formula  symmetry  system  functional  largest eigenvalue of κ_lat (r2SCAN+U, phonon BTE, T = 300 K) [W/mK]  directionally averaged isotopically pure lattice thermal conductivity κ_lat at room temperature from the Boltzmann transport equation with r²SCAN+U [W/mK]  Γ_4ph/Γ_total of heat-carrying phonons at room temperature (r2SCAN+U, BTE) [%]  Λ_50 (r2SCAN+U phonon BTE, 300 K) [nm]  r2SCAN+U phonon thermal conductivity in the a direction at room temperature from Boltzmann transport theory [W/mK]  lattice thermal conductivity along the b axis at room temperature (BTE, r2SCAN+U) [W/mK]
monoclinic Mo2O4(P2O7)  Pc, #7  temperature: 300  r2SCAN+U  2.76  2.04  29.1  5.8  2.75  1.79